r2SCAN+rVV10 predicts that the ligand transfer F* + SiHCl(CH3)2 → Cl* + SiHF(CH3)2, which hands Cl to a top Al atom (originally bonded to 2 O and 2 F) on fluorinated alpha-Al2O3(0001), 10.2 F/nm² (surface unit cell of 1.37 nm²) (remark: the starting site has a lower form) has a r(Cl-Al) at the TS, bond formed of 2.20 Å, a r(Si-F) at the TS, bond formed of 2.02 Å, an interatomic Si-Cl distance in the activated complex (bond cleaved by the reaction) of 2.58 Å, an interatomic F-Al distance in the activated complex (bond cleaved by the reaction) of 1.74 Å and a lower bound on the barrier's imaginary frequency along the reaction coordinate at the transition state of 168 1/cm. r2SCAN+rVV10 predicts that the ligand transfer F* + TiCl4 → Cl* + TiFCl3, which hands Cl to a top Al atom (originally bonded to 5 F) on alpha-AlF3(11-20) (surface unit cell of 1.39 nm²) has a r(Cl-Al) at the TS, bond formed of 2.23 Å, a r(Ti-F) at the TS, bond formed of 1.97 Å, an interatomic Ti-Cl distance in the activated complex (bond cleaved by the reaction) of 2.82 Å, an interatomic F-Al distance in the activated complex (bond cleaved by the reaction) of 1.80 Å and a lower bound on the barrier's imaginary frequency along the reaction coordinate at the transition state of 37 1/cm.